Relaxed structures from a DFT study of these cases:
- MoO2Cl2 adsorbed on a full inhibitor layer of butanethiol (bound by BuSH + F* → C4H9S* + HF; 4.2 per nm²) on amorphous HfO2 with 6.7 F per nm²
- the reaction [C4H9S]* + MoO2Cl2 → Cl* + [C4H9S]MoO2Cl at a full inhibitor layer of butanethiol (bound by BuSH + F* → C4H9S* + HF; 4.2 per nm²) on amorphous HfO2 with 6.7 F per nm²
- the reaction MoO2Cl2 → MoO2Cl* + Cl* at a full inhibitor layer of butanethiol (bound by BuSH + F* → C4H9S* + HF; 4.2 per nm²) on amorphous HfO2 with 6.7 F per nm²
- MoO2Cl2 adsorbed on a full inhibitor layer of butanethiol (bound by BuSH + F* → C4H9S* + HF; 4.2 per nm²), less one molecule per cell, on amorphous HfO2 with 6.7 F per nm²
- the reaction [C4H9S]* + MoO2Cl2 → Cl* + [C4H9S]MoO2Cl at a full inhibitor layer of butanethiol (bound by BuSH + F* → C4H9S* + HF; 4.2 per nm²), less one molecule per cell, on amorphous HfO2 with 6.7 F per nm²
- the reaction MoO2Cl2 → MoO2Cl* + Cl* at a full inhibitor layer of butanethiol (bound by BuSH + F* → C4H9S* + HF; 4.2 per nm²), less one molecule per cell, on amorphous HfO2 with 6.7 F per nm²

They can include metastable forms and reference structures, such as a clean host or a free molecule. Learned potentials proposed many of the starting structures, and made any amorphous part.

A slab (C20Cl2F3H51Hf28MoO57S5), relaxed in r2SCAN+rVV10 with the first 49 atoms held:
167
Lattice="11.0452 0 0 -0.3012 10.8186 0 0 0 32.5" pbc="T T F"
H 3.936 6.808 6
O 4.147 7.473 6.655
H 0.503 1.544 7.021
H 2.618 3.776 7.005
O 1.034 0.885 7.479
O 1.971 3.436 7.627
H 6.892 8.544 7.691
O 1.544 9.102 7.869
O 9.528 8.735 8.066
Hf 3.057 7.979 8.209
H 4.377 10.627 8.22
O 2.018 6.307 8.3
O 4.565 9.685 8.312
O 6.901 8.257 8.61
Hf -0.088 9.996 8.559
O 10.165 4.413 8.75
Hf 2.333 1.742 8.914
O 4.261 1.958 8.916
Hf 1.026 4.792 8.981
H 6.879 6.044 8.958
O 9.872 0.572 9.287
O 6.962 5.309 9.578
O 7.571 2.533 9.751
Hf 8.725 8.243 9.782
O 1.72 0.124 9.932
Hf 5.617 9.168 10.042
O 1.548 3.061 10.13
Hf 8.717 4.309 10.109
O 3.958 7.954 10.117
Hf 5.618 2.347 10.356
O 9.403 6.454 10.389
O 10.53 9.066 10.431
O 5.564 0.263 10.567
Hf 8.797 1.012 10.78
O 7.66 9.826 10.836
O 0.983 5.385 10.872
O 5.046 4.194 10.951
O 6.887 7.56 10.973
O 9.74 2.813 11.216
Hf 6.206 5.764 11.69
O 1.466 8.172 11.661
Hf 0.733 10.249 11.7
Hf -0.152 6.857 11.828
Hf 0.517 3.438 11.92
O 7.726 4.499 11.956
O 4.279 2.079 12.061
O 6.846 1.814 12.203
Hf 3.387 7.977 12.179
O 5.192 9.052 12.168
O 9.959 0.184 12.252
O 4.165 6.142 12.35
O 1.002 1.499 12.358
O 10.285 5.038 12.596
O 2.803 10.189 12.572
Hf 5.136 0.315 12.673
Hf 4.023 3.971 12.792
O 9.389 8.105 12.804
Hf 7.363 8.699 12.757
O 2.038 4.129 13.21
O 6.803 6.855 13.426
Hf 7.376 3.183 13.596
O 5.774 4.387 13.601
O 6.65 10.439 13.563
O 0.414 9.901 13.7
O 0.412 6.838 13.921
Hf 10.734 1.051 13.973
O -0.068 3.124 14.202
O 8.804 1.763 14.302
O 2.988 8.109 14.254
O 4.38 0.242 14.611
O 3.784 2.89 14.598
Hf 10.316 5.124 14.571
O 8.315 4.747 14.734
Hf 10.148 8.599 14.746
Hf 2.224 10.06 14.732
O 7.887 8.676 14.936
O 6.419 1.933 15.023
O 1.52 1.164 15.054
Hf 1.872 3.213 15.104
Hf 7.874 0.218 15.185
Hf 7.532 6.614 15.28
O 9.558 10.509 15.335
Hf 1.921 6.827 15.431
O 3.517 5.531 15.613
O 9.528 6.808 15.597
O 0.916 4.969 15.776
O 0.905 8.632 15.803
Hf 4.655 1.721 15.983
F 5.642 7.114 16.102
H 8.075 3.387 16.733
F 2.765 2.687 16.91
F 5.074 3.645 16.918
H 10.968 1.914 17.022
S 3.228 10.418 17.147
Hf 4.624 5.637 17.197
S 6.732 0.71 17.387
H 9.289 1.492 17.385
H 10.168 4.472 17.407
S 7.267 5.467 17.614
C 8.118 3.862 17.71
C 10.263 1.692 17.831
S 2.484 7.027 17.946
H 1.038 9.983 17.924
H 1.785 0.861 18.182
C 9.536 4.088 18.218
H 10.599 0.764 18.294
C 1.824 10.65 18.289
H 7.549 3.259 18.414
H 0.35 6.048 18.414
H 1.648 4.89 18.732
H 6.898 9.555 18.673
C 10.164 2.836 18.82
C 1.332 5.927 18.869
C 6.449 10.519 18.904
H 9.512 4.874 18.975
Cl 5.376 7.491 19.118
H 0.112 3.086 19.207
H 5.401 10.341 19.152
H 3.724 2.492 19.316
H 5.491 2.598 19.254
H 9.564 2.536 19.685
S 4.432 4.714 19.681
C 2.172 10.321 19.73
H 8.562 0.432 19.796
C 4.608 2.9 19.818
H 2.61 9.318 19.778
C 7.494 0.392 20.035
H 3.237 0.197 20.098
H 7.165 1.432 20.134
H 0.173 9.71 20.236
C 1.312 6.324 20.337
Cl 8.452 7.163 20.372
H 0.84 7.308 20.431
Mo 6.575 5.779 20.498
H 0.808 0.576 20.587
O 7.289 4.241 20.575
C 0.941 10.388 20.63
H 2.339 6.429 20.701
H 10.593 5.184 20.84
H 1.063 4.334 21.102
C 0.573 5.309 21.202
H 4.867 1.362 21.262
C 4.685 2.444 21.266
H 7.331 9.451 21.265
C 6.999 10.487 21.363
H 2.581 2.223 21.65
H 5.929 10.442 21.598
H 5.563 2.897 21.737
H 3.218 3.811 22.041
C 3.442 2.74 22.092
O 6.024 6.109 22.051
H 1.659 9.007 22.136
C 1.259 10.021 22.073
H 9.126 0.377 22.285
C 8.053 0.353 22.494
H 2.008 10.698 22.491
H 7.72 1.386 22.621
C 0.545 5.725 22.666
H 0.373 10.072 22.708
H 0.026 6.679 22.786
H 1.558 5.844 23.059
H 0.029 4.986 23.28
H 7.609 10.649 23.441
C 3.616 2.328 23.547
H 3.881 1.271 23.632
H 4.415 2.906 24.015
H 2.703 2.491 24.122

A slab (C20Cl2F3H51Hf28MoO57S5), relaxed in r2SCAN+rVV10 with the first 49 atoms held:
167
Lattice="11.0452 0 0 -0.3012 10.8186 0 0 0 32.5" pbc="T T F"
H 3.936 6.808 6
O 4.147 7.473 6.655
H 0.503 1.544 7.021
H 2.618 3.776 7.005
O 1.034 0.885 7.479
O 1.971 3.436 7.627
H 6.892 8.544 7.691
O 1.544 9.102 7.869
O 9.528 8.735 8.066
Hf 3.057 7.979 8.209
H 4.377 10.627 8.22
O 2.018 6.307 8.3
O 4.565 9.685 8.312
O 6.901 8.257 8.61
Hf -0.088 9.996 8.559
O 10.165 4.413 8.75
Hf 2.333 1.742 8.914
O 4.261 1.958 8.916
Hf 1.026 4.792 8.981
H 6.879 6.044 8.958
O 9.872 0.572 9.287
O 6.962 5.309 9.578
O 7.571 2.533 9.751
Hf 8.725 8.243 9.782
O 1.72 0.124 9.932
Hf 5.617 9.168 10.042
O 1.548 3.061 10.13
Hf 8.717 4.309 10.109
O 3.958 7.954 10.117
Hf 5.618 2.347 10.356
O 9.403 6.454 10.389
O 10.53 9.066 10.431
O 5.564 0.263 10.567
Hf 8.797 1.012 10.78
O 7.66 9.826 10.836
O 0.983 5.385 10.872
O 5.046 4.194 10.951
O 6.887 7.56 10.973
O 9.74 2.813 11.216
Hf 6.206 5.764 11.69
O 1.466 8.172 11.661
Hf 0.733 10.249 11.7
Hf -0.152 6.857 11.828
Hf 0.517 3.438 11.92
O 7.726 4.499 11.956
O 4.279 2.079 12.061
O 6.846 1.814 12.203
Hf 3.387 7.977 12.179
O 5.192 9.052 12.168
O 9.969 0.184 12.246
O 1.009 1.5 12.356
O 4.164 6.142 12.352
O 10.284 5.038 12.599
O 2.805 10.189 12.574
Hf 5.139 0.314 12.668
Hf 4.024 3.969 12.793
O 9.386 8.103 12.806
Hf 7.358 8.693 12.764
O 2.041 4.131 13.217
O 6.787 6.854 13.439
Hf 7.381 3.193 13.592
O 5.774 4.391 13.597
O 6.65 10.438 13.557
O 0.416 9.898 13.699
O 0.412 6.836 13.923
Hf 10.743 1.052 13.969
O -0.061 3.125 14.197
O 8.815 1.774 14.28
O 2.995 8.104 14.252
O 4.392 0.241 14.61
O 3.788 2.882 14.596
Hf 10.315 5.125 14.575
O 8.313 4.749 14.749
Hf 10.144 8.597 14.746
Hf 2.229 10.059 14.727
O 7.88 8.672 14.943
O 6.434 1.951 15.019
O 1.528 1.159 15.05
Hf 1.874 3.208 15.108
Hf 7.876 0.242 15.168
Hf 7.519 6.618 15.301
O 9.556 10.51 15.323
Hf 1.932 6.823 15.426
O 3.538 5.521 15.629
O 9.52 6.808 15.6
O 0.917 4.969 15.782
O 0.906 8.621 15.799
Hf 4.673 1.718 15.977
F 5.628 7.156 16.199
H 9.808 2.131 16.699
H 8.092 3.492 16.786
F 2.81 2.682 16.905
F 5.128 3.633 16.904
S 3.233 10.408 17.132
Hf 4.621 5.606 17.226
H 0.401 2.478 17.287
S 6.793 0.666 17.396
C 10.493 2.003 17.543
H 10.683 0.936 17.65
S 7.243 5.553 17.66
C 8.009 3.911 17.788
H 10.044 4.614 17.913
S 2.515 7.056 17.926
H 6.662 9.139 17.866
H 1.035 9.965 17.884
H 1.792 0.832 18.198
C 1.824 10.615 18.273
H 7.321 3.296 18.364
H 0.312 6.267 18.422
C 9.339 4.021 18.511
C 6.489 10.018 18.487
H 1.503 4.984 18.688
C 9.93 2.645 18.799
C 1.289 6.042 18.855
H 5.475 9.937 18.881
H 9.15 2.011 19.231
H 8.497 10.394 19.169
H 3.463 2.305 19.307
H 5.242 2.357 19.316
H 9.181 4.566 19.444
Cl 5.251 7.302 19.536
H 10.718 2.733 19.554
S 4.22 4.522 19.631
C 7.519 10.138 19.596
H 2.559 9.23 19.743
C 2.157 10.247 19.707
C 4.339 2.705 19.825
H 7.627 9.149 20.05
H 3.246 0.088 20.086
H 7.251 1.308 20.229
H 0.144 9.68 20.217
C 1.331 6.402 20.332
H 0.808 0.546 20.528
H 0.946 7.419 20.462
O 6.986 3.948 20.638
C 0.923 10.352 20.599
C 7.435 0.323 20.674
H 2.37 6.41 20.677
Mo 6.209 5.443 20.846
H 10.526 5.43 20.858
H 0.905 4.413 21.016
H 6.485 0.004 21.119
Cl 8.06 6.807 21.145
C 0.525 5.427 21.182
H 9.448 0.778 21.341
H 4.446 1.222 21.35
C 4.351 2.312 21.298
H 2.231 2.267 21.674
C 8.494 0.444 21.761
H 5.254 2.709 21.769
H 2.981 3.831 21.951
C 3.125 2.754 22.085
H 1.628 9.007 22.148
C 1.227 10.019 22.054
H 8.364 10.297 22.245
O 5.508 5.402 22.373
H 8.198 1.162 22.527
H 1.972 10.706 22.46
C 0.596 5.772 22.663
H 0.333 10.087 22.677
H 0.185 6.767 22.85
H 1.63 5.764 23.019
H 0.025 5.061 23.265
C 3.26 2.454 23.571
H 3.441 1.392 23.753
H 4.099 3.011 23.994
H 2.359 2.738 24.118

A slab (C20F3H51Hf28O55S5), relaxed in r2SCAN+rVV10 with the first 49 atoms held:
162
Lattice="11.0452 0 0 -0.3012 10.8186 0 0 0 30" pbc="T T F"
H 3.936 6.808 6
O 4.147 7.473 6.655
H 0.503 1.544 7.021
H 2.618 3.776 7.005
O 1.034 0.885 7.479
O 1.971 3.436 7.627
H 6.892 8.544 7.691
O 1.544 9.102 7.87
O 9.528 8.735 8.066
Hf 3.057 7.979 8.209
H 4.377 10.627 8.22
O 2.018 6.307 8.3
O 4.565 9.685 8.312
O 6.901 8.257 8.61
Hf -0.088 9.996 8.559
O 10.165 4.413 8.75
Hf 2.333 1.742 8.914
O 4.261 1.958 8.916
Hf 1.026 4.792 8.981
H 6.879 6.044 8.958
O 9.872 0.572 9.287
O 6.962 5.309 9.578
O 7.571 2.533 9.751
Hf 8.725 8.243 9.782
O 1.72 0.124 9.932
Hf 5.617 9.168 10.042
O 1.548 3.061 10.13
Hf 8.717 4.309 10.109
O 3.958 7.954 10.117
Hf 5.618 2.347 10.356
O 9.403 6.454 10.389
O 10.53 9.066 10.431
O 5.564 0.263 10.567
Hf 8.797 1.012 10.78
O 7.66 9.826 10.836
O 0.983 5.385 10.872
O 5.046 4.194 10.951
O 6.887 7.56 10.973
O 9.74 2.813 11.216
Hf 6.206 5.764 11.69
O 1.466 8.172 11.661
Hf 0.733 10.249 11.7
Hf -0.152 6.857 11.828
Hf 0.517 3.438 11.92
O 7.726 4.499 11.956
O 4.279 2.079 12.061
O 6.846 1.814 12.203
Hf 3.387 7.977 12.179
O 5.192 9.052 12.168
O 9.974 0.192 12.252
O 1.01 1.504 12.355
O 4.172 6.146 12.354
O 10.278 5.039 12.603
O 2.8 10.189 12.579
Hf 5.145 0.315 12.666
Hf 7.365 8.697 12.749
Hf 4.03 3.966 12.793
O 9.388 8.113 12.803
O 2.047 4.142 13.199
O 6.805 6.853 13.416
O 6.67 10.444 13.528
Hf 7.383 3.185 13.598
O 5.775 4.389 13.614
O 0.419 9.901 13.71
O 0.394 6.843 13.922
Hf 10.768 1.073 13.985
O -0.033 3.148 14.217
O 8.834 1.792 14.284
O 2.974 8.085 14.253
O 3.8 2.814 14.55
O 4.418 0.167 14.615
Hf 10.275 5.127 14.586
Hf 10.127 8.607 14.746
Hf 2.218 10.081 14.737
O 8.276 4.739 14.809
O 7.865 8.687 14.937
O 6.453 1.9 15.006
O 1.553 1.19 15.053
Hf 1.915 3.313 15.117
Hf 7.879 0.237 15.151
Hf 7.489 6.632 15.29
O 9.567 10.524 15.336
Hf 1.899 6.833 15.404
O 3.32 5.265 15.523
O 9.491 6.822 15.595
O 0.823 5.014 15.83
O 0.881 8.604 15.828
Hf 4.664 1.681 15.945
F 5.456 7.025 15.921
F 5.31 3.554 16.789
H 9.492 2.447 16.851
F 2.886 2.708 16.876
Hf 4.561 5.429 17.048
H 0.138 2.806 17.216
S 3.144 10.5 17.152
H 7.759 3.658 17.294
S 6.764 0.488 17.408
C 10.27 2.351 17.614
S 7.06 5.894 17.741
H 5.538 9.109 17.728
H 10.463 1.287 17.754
S 2.855 7.232 17.828
H 0.902 10.142 17.808
H 9.873 4.979 17.912
H 1.665 1.021 18.02
C 7.838 4.3 18.171
C 1.678 10.811 18.191
H 7.222 9.205 18.289
C 6.253 9.711 18.292
H 0.543 6.938 18.376
H 1.449 5.421 18.599
C 9.271 4.437 18.651
C 1.456 6.495 18.785
C 9.879 3.056 18.906
H 7.217 3.87 18.959
H 5.417 2.659 19.085
H 3.699 2.259 19.152
S 4.002 4.627 19.32
H 9.158 2.444 19.459
H 10.761 3.154 19.546
C 4.48 2.88 19.598
H 9.283 5.037 19.564
C 5.755 9.943 19.706
C 1.93 10.542 19.665
H 4.826 10.52 19.654
H 2.398 9.559 19.78
H 4.797 8.027 19.862
H 2.946 0.452 20.062
H -0.065 9.859 20.078
H 0.461 0.761 20.316
C 1.598 6.788 20.272
H 6.478 10.557 20.256
C 5.496 8.635 20.445
H 1.396 7.846 20.46
H 6.422 8.053 20.503
C 0.637 10.604 20.472
H 2.628 6.594 20.58
H 10.668 6.143 20.846
H 0.838 4.874 20.86
C 4.613 2.585 21.086
C 0.662 5.926 21.111
H 4.915 1.535 21.197
H 2.513 2.279 21.425
H 5.427 3.189 21.504
H 3.074 3.887 21.823
C 4.932 8.866 21.84
H 3.994 9.427 21.792
C 3.342 2.829 21.889
C 0.861 10.372 21.96
H 1.335 9.404 22.139
H 4.73 7.922 22.349
H 1.816 0.319 22.382
H 5.626 9.441 22.46
H -0.078 10.393 22.516
C 0.867 6.137 22.605
H 1.898 5.913 22.89
H 0.663 7.172 22.889
H 0.209 5.495 23.193
C 3.492 2.419 23.347
H 3.757 1.363 23.438
H 4.283 2.996 23.832
H 2.57 2.582 23.908

A slab (C20F3H51Hf28O55S5), relaxed in r2SCAN+rVV10 with the first 49 atoms held:
162
Lattice="11.0452 0 0 -0.3012 10.8186 0 0 0 30" pbc="T T F"
H 3.936 6.808 6
O 4.147 7.473 6.655
H 0.503 1.544 7.021
H 2.618 3.776 7.005
O 1.034 0.885 7.479
O 1.971 3.436 7.627
H 6.892 8.544 7.691
O 1.544 9.102 7.87
O 9.528 8.735 8.066
Hf 3.057 7.979 8.209
H 4.377 10.627 8.22
O 2.018 6.307 8.3
O 4.565 9.685 8.312
O 6.901 8.257 8.61
Hf -0.088 9.996 8.559
O 10.165 4.413 8.75
Hf 2.333 1.742 8.914
O 4.261 1.958 8.916
Hf 1.026 4.792 8.981
H 6.879 6.044 8.958
O 9.872 0.572 9.287
O 6.962 5.309 9.578
O 7.571 2.533 9.751
Hf 8.725 8.243 9.782
O 1.72 0.124 9.932
Hf 5.617 9.168 10.042
O 1.548 3.061 10.13
Hf 8.717 4.309 10.109
O 3.958 7.954 10.117
Hf 5.618 2.347 10.356
O 9.403 6.454 10.389
O 10.53 9.066 10.431
O 5.564 0.263 10.567
Hf 8.797 1.012 10.78
O 7.66 9.826 10.836
O 0.983 5.385 10.872
O 5.046 4.194 10.951
O 6.887 7.56 10.973
O 9.74 2.813 11.216
Hf 6.206 5.764 11.69
O 1.466 8.172 11.661
Hf 0.733 10.249 11.7
Hf -0.152 6.857 11.828
Hf 0.517 3.438 11.92
O 7.726 4.499 11.956
O 4.279 2.079 12.061
O 6.846 1.814 12.203
Hf 3.387 7.977 12.179
O 5.192 9.052 12.168
O 9.965 0.19 12.26
O 1.001 1.502 12.351
O 4.171 6.146 12.353
O 10.281 5.038 12.598
O 2.798 10.193 12.582
Hf 5.13 0.311 12.676
Hf 7.366 8.699 12.745
Hf 4.034 3.966 12.794
O 9.391 8.11 12.806
O 2.049 4.142 13.192
O 6.798 6.859 13.409
O 6.665 10.441 13.528
Hf 7.378 3.176 13.604
O 5.775 4.389 13.624
O 0.42 9.902 13.717
O 0.402 6.84 13.918
Hf 10.76 1.074 13.986
O -0.036 3.151 14.219
O 8.83 1.795 14.309
O 2.977 8.089 14.254
O 3.805 2.791 14.536
O 4.403 0.124 14.645
Hf 10.284 5.13 14.579
Hf 10.128 8.604 14.749
O 8.286 4.748 14.772
Hf 2.203 10.068 14.764
O 7.872 8.686 14.931
O 1.549 1.205 15.038
O 6.432 1.874 14.996
Hf 1.919 3.318 15.102
Hf 7.866 0.232 15.155
Hf 7.502 6.627 15.274
O 9.566 10.524 15.343
Hf 1.918 6.819 15.4
O 3.338 5.248 15.484
O 9.502 6.819 15.598
O 0.829 5.007 15.837
O 0.887 8.588 15.833
Hf 4.635 1.658 15.949
F 5.488 6.981 15.923
F 5.362 3.486 16.807
F 2.918 2.783 16.857
Hf 4.6 5.364 17.002
S 2.909 10.649 17.262
H 0.52 10.687 17.342
S 6.681 0.388 17.392
H 9.124 4.522 17.37
H 7.718 3.481 17.63
H 5.397 9.017 17.601
S 7.145 5.812 17.699
S 3.052 7.296 17.705
H 1.501 1.437 17.804
C 1.581 0.362 17.949
C 8.236 4.372 17.991
H 7.128 9.008 17.995
C 6.185 9.54 18.145
H 0.849 7.584 18.521
H 1.381 5.902 18.758
C 1.67 6.949 18.867
H 10.436 3.119 18.999
H 5.91 3.224 19.192
H 9.025 2.121 19.316
H 4.43 2.278 19.305
S 3.943 4.644 19.266
C 1.402 0.005 19.414
C 8.649 4.234 19.445
H 1.203 9.743 19.547
C 9.555 3.022 19.647
C 5.848 9.643 19.62
H 0.364 0.25 19.68
C 4.939 3.168 19.686
H 4.884 10.154 19.717
H 9.167 5.145 19.765
H 5.069 7.64 19.774
H 3.378 0.524 20.04
H 7.76 4.144 20.079
H 6.591 10.274 20.12
H 2.213 1.819 20.229
H 6.75 7.784 20.228
C 2.037 7.258 20.309
C 5.778 8.283 20.304
C 2.35 0.737 20.351
H 2.402 8.287 20.39
H 2.858 6.607 20.616
H 6.871 1.842 21.043
H 0.41 6.055 21.023
H 0.055 7.772 20.994
C 9.998 2.867 21.095
H 10.64 1.994 21.223
C 5.126 3.09 21.194
C 0.839 7.043 21.229
H 5.395 0.964 21.374
H 10.56 3.742 21.429
H 5.618 4.009 21.533
C 5.942 1.878 21.625
H 4.145 3.073 21.683
C 2.173 0.342 21.809
H 9.137 2.751 21.758
C 5.365 8.404 21.764
H 4.395 8.9 21.856
H 2.055 10.092 21.945
H 1.158 0.545 22.16
H 5.282 7.424 22.236
H 6.089 8.994 22.333
H 2.864 0.882 22.459
C 1.216 7.131 22.702
H 1.639 8.108 22.945
H 1.966 6.377 22.952
C 6.262 1.89 23.114
H 0.351 6.974 23.347
H 6.839 1.011 23.408
H 6.84 2.777 23.383
H 5.346 1.902 23.71

A slab (C20Cl2F3H51Hf28MoO57S5), relaxed in r2SCAN+rVV10 with the first 49 atoms held:
167
Lattice="11.0452 0 0 -0.3012 10.8186 0 0 0 32.5" pbc="T T F"
H 3.936 6.808 6
O 4.147 7.473 6.655
H 0.503 1.544 7.021
H 2.618 3.776 7.005
O 1.034 0.885 7.479
O 1.971 3.436 7.627
H 6.892 8.544 7.691
O 1.544 9.102 7.869
O 9.528 8.735 8.066
Hf 3.057 7.979 8.209
H 4.377 10.627 8.22
O 2.018 6.307 8.3
O 4.565 9.685 8.312
O 6.901 8.257 8.61
Hf -0.088 9.996 8.559
O 10.165 4.413 8.75
Hf 2.333 1.742 8.914
O 4.261 1.958 8.916
Hf 1.026 4.792 8.981
H 6.879 6.044 8.958
O 9.872 0.572 9.287
O 6.962 5.309 9.578
O 7.571 2.533 9.751
Hf 8.725 8.243 9.782
O 1.72 0.124 9.932
Hf 5.617 9.168 10.042
O 1.548 3.061 10.13
Hf 8.717 4.309 10.109
O 3.958 7.954 10.117
Hf 5.618 2.347 10.356
O 9.403 6.454 10.389
O 10.53 9.066 10.431
O 5.564 0.263 10.567
Hf 8.797 1.012 10.78
O 7.66 9.826 10.836
O 0.983 5.385 10.872
O 5.046 4.194 10.951
O 6.887 7.56 10.973
O 9.74 2.813 11.216
Hf 6.206 5.764 11.69
O 1.466 8.172 11.661
Hf 0.733 10.249 11.7
Hf -0.152 6.857 11.828
Hf 0.517 3.438 11.92
O 7.726 4.499 11.956
O 4.279 2.079 12.061
O 6.846 1.814 12.203
Hf 3.387 7.977 12.179
O 5.192 9.052 12.168
O 9.954 0.179 12.249
O 1.006 1.492 12.339
O 4.164 6.149 12.341
O 10.298 5.049 12.577
O 2.805 10.173 12.585
Hf 5.132 0.311 12.677
Hf 7.386 8.726 12.749
Hf 4.014 3.97 12.767
O 9.398 8.086 12.814
O 2.038 4.132 13.201
O 6.762 6.888 13.43
O 5.775 4.392 13.512
Hf 7.373 3.195 13.588
O 6.65 10.449 13.569
O 0.402 9.902 13.708
Hf 10.738 1.076 13.957
O 0.366 6.868 14.018
O -0.063 3.142 14.167
O 8.807 1.8 14.291
O 2.905 8.067 14.315
Hf 10.335 5.117 14.545
O 4.393 0.248 14.612
O 3.823 2.941 14.621
O 8.354 4.77 14.68
Hf 2.228 10.054 14.741
Hf 10.133 8.662 14.796
O 7.938 8.679 14.869
O 1.513 1.195 15.039
O 6.444 1.96 15.05
Hf 1.885 3.239 15.104
Hf 7.865 0.264 15.186
Hf 7.485 6.598 15.227
O 9.55 10.584 15.311
O 3.36 5.494 15.748
O 9.503 6.781 15.727
Hf 1.828 6.872 15.654
O 0.866 4.931 15.803
F 6.17 5.166 15.908
O 0.892 8.736 15.868
Hf 4.664 1.744 16.001
Cl 5.844 7.719 16.777
F 2.745 2.715 16.892
H 8.472 3.485 16.862
S 3.208 10.533 17.143
F 5.105 3.436 17.205
H 10.028 4.292 17.202
Hf 4.617 5.464 17.213
O 9.329 8.758 17.334
S 6.768 0.701 17.449
H 9.675 1.433 17.513
C 9.065 3.991 17.627
O 0.258 6.7 17.574
H 1.404 0.634 17.785
Mo 9.711 7.199 17.923
S 3.044 7.344 18.018
S 8.096 5.499 18.057
H 0.073 2.195 18.161
H 1.301 9.762 18.238
C 1.783 10.742 18.253
C 10.102 1.874 18.42
H 5.498 9.616 18.529
C 9.282 3.093 18.826
H 7.258 9.681 18.751
C 6.337 10.268 18.774
H 8.311 2.767 19.203
H 10.361 10.744 19.198
H 3.549 2.169 19.333
H 6.275 3.349 19.397
C 10.13 0.821 19.517
H 1.83 2.393 19.452
H 1.236 7.77 19.482
H 9.783 3.639 19.633
C 2.153 7.202 19.612
C 2.451 0.34 19.672
S 4.567 5.063 19.669
H 9.114 0.518 19.775
H 1.896 6.157 19.793
C 2.665 1.832 19.883
H 3.051 10.624 19.984
C 6.431 0.089 20.135
H 5.446 0.569 20.166
C 5.758 3.801 20.246
Cl 9.714 7.617 20.167
H 7.159 0.889 20.298
H 1.352 10.816 20.341
H 10.607 1.204 20.423
H 3.27 8.8 20.489
H 5.181 3.01 20.73
H 7.416 5.091 20.719
C 2.947 7.794 20.762
H 3.848 7.204 20.936
H 5.498 9.091 21.104
C 6.73 4.418 21.247
H 7.223 9.374 21.165
C 6.251 9.872 21.25
C 2.798 2.174 21.36
H 8.005 2.676 21.369
H 2.979 3.241 21.506
H 3.623 1.622 21.823
H 1.187 8.413 21.839
H 1.887 1.906 21.905
H 6.168 5.051 21.942
C 7.521 3.388 22.045
C 2.111 7.857 22.035
H 9.302 4.59 22.326
H 1.805 6.844 22.321
C 6.111 10.486 22.635
H 5.465 0.205 22.734
H 6.827 2.8 22.656
H 7.216 0.381 22.828
C 8.577 4.038 22.93
H 3.145 9.541 22.919
C 2.873 8.515 23.178
H 3.797 7.973 23.392
H 6.142 9.724 23.415
H 9.124 3.298 23.517
H 8.122 4.748 23.625
H 2.281 8.546 24.094
